DFT results

transition-state theory on ωB97M-V//r2SCAN+rVV10 run on α-cristobalite SiO2(101) with 4.9 single silanols per nm², reaction O-Hf(C5H5)(NMe2)2* + NH3 → O-Hf(C5H5)(NH2)(NMe2)* + HNMe2 (co-reactant's ligand exchange; following O-H* + HfCp(NMe2)3 → O-Hf(C5H5)(NMe2)2* + HNMe2; the grafted Hf is bonded to one O of the surface), 1.63 nm² cell (remark: r2SCAN+rVV10 missed its lab check on barriers; a higher saddle may lie on the way; a lower path may exist) finished: log10 of the number of barrier crossings per second per free site from the gas at 1 Torr, 100 °C = -4.1, log10 of the number of barrier crossings per second per free site from the gas at 1 Torr, 200 °C = -2.8, log10 of the number of barrier crossings per second per free site from the gas at 1 Torr, 300 °C = -2.0, log10 of the number of barrier crossings per second per free site from the gas at 1 Torr, 400 °C = -1.3, log10 of the rate coefficient in s⁻¹ for crossing the barrier out of the adsorbed state at 100 °C = -1.6, log10 of the rate coefficient in s⁻¹ for crossing the barrier out of the adsorbed state at 200 °C = 1.3
B2GP-PLYP-D3(BJ)//ωB97X-D3(BJ) run on ion-pair process e⁻ + Ir(SiH3)(CO)3 → [Ir(SiH3)(CO)2]⁻ + [CO]⁺ + e⁻ (gas phase) (remark: not checked against measurements) finished: thermodynamic threshold (T = 0 K) = 13.93 eV
PBEsol (partly with r2SCAN force constants) + T-matrix and Boltzmann transport run on zincblende BP [No. 216], Al atom occupying a B lattice site, neutral, 1e20 defects/cm³ (remark: the same calculation in r2SCAN missed its lab check) finished: mean phonon-defect scattering rate τ⁻¹ at 1.5 THz from the mass perturbation VM alone = 0.011 ns⁻¹, mean phonon-defect scattering rate τ⁻¹ at 2 THz from the mass perturbation VM alone = 0.035 ns⁻¹, mean phonon-defect scattering rate τ⁻¹ at 3 THz from the mass perturbation VM alone = 0.20 ns⁻¹, mean phonon-defect scattering rate τ⁻¹ at 4 THz from the mass perturbation VM alone = 0.79 ns⁻¹, mean phonon-defect scattering rate τ⁻¹ at 6 THz from the mass perturbation VM alone = 10 ns⁻¹, mean phonon-defect scattering rate τ⁻¹ at 8 THz from the mass perturbation VM alone = 23 ns⁻¹
harmonic transition-state theory on rev-vdW-DF2 run on elementary step CH3CH* → CH3* + CH* on NiSi(111) with mixed Ni/Si termination (remark: this method missed its lab check on barriers) finished: log10 of the forward rate constant in s⁻¹ at 200 °C = -7.3, log10 of the forward rate constant in s⁻¹ at 300 °C = -3.8, log10 of the forward rate constant in s⁻¹ at 400 °C = -1.3, common logarithm of the rate constant of the back reaction in s⁻¹ per site, at 300 °C and unit coverages = -8.7
DFT (LDA) run on polar orthorhombic HfO2 (space group 29) with cation-site Ga at 18.8% and compensating O vacancies on 4.69% of the O sublattice, stress-free, one quasi-random Hf26Ga6O61 cell, single domain, axis 1 the long one and 3 along the polarization as counted from fluorite (remark: not checked against measurements) finished: elastic stiffness constant C11 = 311 GPa, elastic stiffness constant C22 = 349 GPa, elastic stiffness constant C33 = 339 GPa, elastic stiffness constant C23 = 120 GPa, elastic stiffness constant C13 = 102 GPa, elastic stiffness constant C12 = 133 GPa
r2SCAN ΔSCF on r2SCAN+rVV10 geometries run on Si(100)-(2×1) with the dangling bond of every dimer atom saturated by one H, Cl atom (in ClMoO2; bonded to Mo) of the adsorbed product of the step Si-H* + MoO2Cl2 → Si-MoO2Cl* + HCl, coverage 0.85 per nm² (remark: not checked against measurements; the product may have lower forms; less sure, as electrons probably drifted into a level that the hole pulls down) finished: ΔEB(Cl 2p3/2) relative to Mo-bonded Cl in MoO2Cl2 gas = -2.55 eV, screening contribution to the Cl 2p3/2 binding energy shift with respect to Cl bound to Mo in gaseous MoO2Cl2 = -1.93 eV
TASK run on hexagonal PtPb (remark: not checked against measurements) finished: ballistic-limit conductance per cross-sectional area, current crossing the (0001) plane = 0.619 ×10¹⁵ S/m², ballistic-limit conductance per cross-sectional area, current crossing the (10-10) plane = 0.801 ×10¹⁵ S/m², ballistic-limit conductance per cross-sectional area, current crossing the (11-20) plane = 0.798 ×10¹⁵ S/m², ballistic-limit conductance per cross-sectional area, current crossing the (10-11) plane = 0.740 ×10¹⁵ S/m², average Sharvin conductance per unit area over all plane orientations = 0.735 ×10¹⁵ S/m²
DFT-r2SCAN run on polar orthorhombic Hf0.5Zr0.5O2 (space group 29) with cation-site Sm at 12.5% and compensating O vacancies on 3.12% of the O sublattice, stress-free, one quasi-random Hf14Zr14Sm4O62 cell, single domain, axis 1 the long one and 3 along the polarization as counted from fluorite (remark: not checked against measurements; the polar phase is strongly distorted; functionals disagree widely) finished: d33 piezoelectric coefficient = 0.7 pm/V, film piezoelectric modulus d33,f under substrate clamping, along c = 0.15 pm/V
harmonic transition-state theory on RPBE//rev-vdW-DF2 run on the reaction AlCpI2* → AlI2* + (Cp)* on Al-terminated Al3Ta(110) finished: log10 of the forward rate constant in s⁻¹ at 200 °C = 8.2, log10 of the forward rate constant in s⁻¹ at 300 °C = 8.9, log10 of the forward rate constant in s⁻¹ at 400 °C = 9.5, common logarithm of the rate constant of the back reaction in s⁻¹ per site, at 300 °C and unit coverages = 8.6, log10 of the reaction probability per gas-surface collision at 300 °C = -0.1
harmonic transition-state theory on optB88-vdW//rev-vdW-DF2 run on SiClF3* ⟶ SiClF2* + F* at the Si-terminated (011) facet of IrSi (lattice constants b < a < c) (remark: the same calculation in rev-vdW-DF2 missed its lab check on barriers) finished: log10 of the forward rate constant in s⁻¹ at 200 °C = 4.5, log10 of the forward rate constant in s⁻¹ at 300 °C = 5.8, log10 of the forward rate constant in s⁻¹ at 400 °C = 6.7, common logarithm of the rate constant of the back reaction in s⁻¹ per site, at 300 °C and unit coverages = -4.9, log10 of the reaction probability per gas-surface collision at 300 °C = -6.7
B2GP-PLYP-D3(BJ)//ωB97X-D3(BJ) run on gaseous HfCl(NMe2)3, name: chlorotris(dimethylamido)hafnium (remark: not checked against measurements) finished: VIE = 8.16 eV, adiabatic IE = 7.43 eV
ωB97M-V/SMD//B3LYP-D4 with 12 explicit outer waters run on reaction [Ru(NH3)2(H2O)4]³⁺ + NH3 ⇌ [Ru(NH3)3(H2O)3]³⁺ + H2O in aqueous solution (remark: this method missed its lab check; the method's mean absolute error on like measurements is 1.8 log units) finished: log stability constant (log₁₀ K) at 25 °C = 6.1, standard Gibbs energy of reaction (ΔrG°) at 25 °C = -34.6 kJ mol⁻¹
B2GP-PLYP-D3(BJ)//ωB97X-D3(BJ) run on gas-phase ion-pair formation e⁻ + P(NMe2)3 → P(NMe2)2⁺ + NMe2⁻ + e⁻ (remark: not checked against measurements) finished: thermodynamic threshold (T = 0 K) = 7.85 eV
r2SCAN + T-matrix run on 4H-SiC, In atom occupying a C lattice site, 4H polytype, hexagonal (h) C site, charge +1, 2 unpaired electrons (remark: not checked against measurements; the defect's scattering is probably a little low; a weak resonance can come from the cell's size; leaves out scattering by the defect's spin or reorientation) finished: phonon-scattering resonance frequency f_res = 3.1 THz
DFT (LDA) run on P42/nmc ZrO2 containing 6.25 cation% Al, 6.25 cation% Y and compensating vacancies on 3.12% of O sites, stress-free, one quasi-random Zr28Al2Y2O62 cell (remark: not checked against measurements) finished: average high-frequency dielectric constant ε∞ = 5.35
RPBE on r2SCAN+rVV10 geometries run on tetragonal (P4mm) PbZr0.5Ti0.5O3(001) sandwiched between NiO2-terminated LaNiO3(001) electrodes under short-circuit conditions, 17 cation planes thick, ending in PbO, ordered alloy, cubic perovskite LaNiO3 strained to fit the film, abrupt single-domain model (remark: the same calculation in HSE06 missed its lab check; the electrode is strained by up to 5.1%; sensitive to spin; carriers spilled into the film in r2SCAN+rVV10, so barriers and fields reflect a pinned band edge, not the interface) finished: EC − EF at the interface that the polarisation points away from = 2.71 eV, electron Schottky barrier height with polarization pointing toward the interface = 1.53 eV, p-type Schottky barrier with polarisation pointing away from the interface = -0.20 eV, Φp (P pointing toward the interface) = 0.98 eV
a collision-limit estimate on ωB97M-V//PBE0-D3(BJ) run on gas-phase reaction ZnMeF → ZnF + Me (remark: not checked against measurements) finished: maximum possible log10 k∞ at 200 °C, k∞ in s⁻¹ = -17.7, maximum possible log10 k∞ at 300 °C, k∞ in s⁻¹ = -11.5, maximum possible log10 k∞ at 400 °C, k∞ in s⁻¹ = -7.1
r2SCAN-D4//ωB97X-D3(BJ) run on gas-phase CH3OH activation by Ir(acac)(CO) via oxidative addition to form IrH(CH3O)(acac)(CO), acac: acetylacetonate (remark: the same calculation in ωB97M-V missed its lab check on transition metals' reaction enthalpies) finished: H(products) − H(reactants) at 298 K = -141.6 kJ mol⁻¹
DFT (LDA) run on Ruddlesden-Popper-type Ba4Sn3O10, stress-free, space group I4/mmm, the ideal Ruddlesden-Popper cell's axes a ≤ b (remark: this method missed its lab check) finished: lattice parameter along the a axis = 4.095 Å, b-axis lattice constant = 4.095 Å, cell parameter along the c axis = 29.381 Å, cell volume per formula unit = 246.40 Å^3
DFT-PBEsol run on Co at the Σ5 (210)[001] symmetric tilt grain boundary in fcc Rh, one solute atom per 0.81 nm² (remark: only its sign in r2SCAN was checked against measurements) finished: free-surface minus interface segregation energy per solute atom (Rice-Wang, negative = embrittling), with the solute at its as-cleaved surface site = 0.31 eV
DFT-r2SCAN run on amorphous In-Ga-Zn oxide (In:Ga:Zn = 2:1:1), In atom (bonded to 5 O; 2.23 Å from the defect) at an O vacancy (charge +2; the missing O was bonded to 3 In and 1 Zn; nearest metals Zn at 2.1 Å, In at 2.2 Å, In at 2.8 Å, In at 2.9 Å and Ga at 3.1 Å) (remark: such values missed their lab check, which had only other elements; a learned potential made the glass; includes a lasting rearrangement of the glass) finished: ¹¹⁵In quadrupolar coupling constant C_Q = 231 MHz, quadrupole asymmetry parameter η = 0.27
r2SCAN+rVV10 run on vacancy-compensated Cd-doped Hf0.5Zr0.5O2 (monoclinic, P21/c) with 3.12% Cd on cation sites and 1.56% vacancies on O sites, stress-free, one quasi-random Zr16Hf15CdO63 cell (remark: not checked against measurements) finished: energy referenced to the polar Pca21 structure = -36.0 meV per formula unit
rev-vdW-DF2 on r2SCAN+rVV10 geometries run on silicon-rich hydrogenated amorphous silicon nitride (SiN:H) with 13% H (modelled as Si52N56H16), reaction Si-Si + HF → Si-F + H-Si of one molecule with one Si-Si bond, at one 2.44 Å bond picked for a low product, with the attacked Si bonded to 3 N and 1 Si, and the leaving Si to 3 N and 1 Si at angles of 90°, 114° and 119° to the bond (remark: barely checked against measurements; the glass is a bond-switching model; probably about 0.2 eV too low, to judge by coupled cluster on molecules; the highest of 2 saddles; a higher saddle may lie on the way) finished: ΔE‡ (relative to the separated gas molecule and glass) = 1.37 eV, activation energy relative to the molecule's lowest-energy state next to the bond = 0.54 eV
harmonic transition-state theory on RPBE//rev-vdW-DF2 run on elementary step Ru(CH2CHCH2)* + * → Ru(CH2CHCH)* + H* on Ru(0001) finished: log10 of the forward rate constant in s⁻¹ at 200 °C = 4.5, log10 of the forward rate constant in s⁻¹ at 300 °C = 5.8, log10 of the forward rate constant in s⁻¹ at 400 °C = 6.7, common logarithm of the rate constant of the back reaction in s⁻¹ per site, at 300 °C and unit coverages = 7.7